Calculated properties

1. aluminium (Al) (Fm-3m), cleavage fracture on a (111) plane decorated with W_Al substitutional defects, 1 W per 4 primitive in-plane unit cells (planar density 3.63 × 10¹⁴ cm⁻²), electrically neutral cell, fracture plane between layers initially 2.30 Å apart: r²SCAN+rVV10 on r²SCAN geometries (remark: not checked against measurements) relaxed W_sep (total for the two surfaces) 2.56 J/m2